Ca4NiS6 (space group R-3c) by HSE06 => computed band gap 1.08 eV
In6AlP3As4 (space group Cm), Sn substituting for As (site 4 of 4), 1 in 12 by AM05 => density of states within about 0.4 eV of the Fermi level 0.427 states/eV per atom
monoclinic MgCdI₄ (space group P2/m, no. 10), two-dimensional crystal, 2 layers by LDA => ionization potential 6.19 eV
(010) orthorhombic Sr₂CaIr surface (space group Pnma, no. 62), 14.5 Å film by PET-OMat-S (machine-learned potential) => surface energy 0.30 J/m2
(101̄0) trigonal Hf₃C₂N surface (space group P3̄m1, no. 164), 8.4 Å film by vdW-DF-cx => density of states within about 0.2 eV of the Fermi level 0.547 states/eV per atom
(010) orthorhombic Ge₃O₄ surface (space group Pbam, no. 55), 12.5 Å film by LDA (remark: doubtful: it includes the strain energy of another functional's geometry) => surface energy 0.52 J/m2
RhPt, (101̄1)-oriented slab, about 9 Å thick ({533} on the underlying cubic axes), with Ag for the outermost Pt by PBEsol => mean distance to the nearest neighbour 2.649 Å, height between the outermost atoms 9.010 Å, distance from a replaced site to the nearest atom of the rest of the film 2.780 Å
tetragonal Ga₃NP₂ (space group I4̄m2, no. 119) by SCAN+rVV10 => computed smallest direct gap 0.525 eV
TaNbC2 (space group I41/amd), (001) surface, 11.1 Å film by r2SCAN => mean distance to the nearest neighbour 2.179 Å, distance between the film's outermost nuclei 9.115 Å, shortest distance between two atoms 2.082 Å
hexagonal Sr₂PdCuAs₂ (space group P6̄m2, no. 187) by r2SCAN-L (remark: doubtful: it includes the strain energy of another functional's geometry) => formation energy -0.95 eV/atom
Hf4ZrS5Se5 (space group Cm), Bi substituting for Se (site 5 of 5), 1 in 10 by HSE06+D3(BJ) => computed gap between filled and empty levels 0.000 eV
(100) orthorhombic calcium metaplumbate surface, 8.9 Å film by HISS (remark: doubtful: it includes the strain energy of another functional's geometry) => surface energy 1.12 J/m2